DFT results

SG4 gives FrGaO₂ (francium gallium oxide) [I-42d] ((001) in-plane biaxial strain of -1.2%) a computed minimum direct energy gap of 2.788 eV.

optB88-vdW gives NaAgF₂ (sodium silver fluoride) [P6₃/mmc] a computed minimum direct energy gap of 1.830 eV.

HSEsol predicts that AlB2N3 [Imm2] has a computed minimum direct energy gap of 4.642 eV.

DFT-HSE06 predicts that Mg4SSe3 [R3m] has a computed minimum direct energy gap of 3.655 eV.